DFT results

NbMo2Pt2Ge6 [Cm, no. 8] was studied in PET-OMat-S (machine-learned potential), where its bulk modulus B equals 138 GPa.